DFT results

r2SCAN meta-GGA run on GaTi₈N₄ (I4/m), (310) surface plane finished: work function Φ = 3.78 eV
r2SCAN meta-GGA run on Sr2Bi3 (Pnna), (210) surface finished: work function Φ = 3.42 eV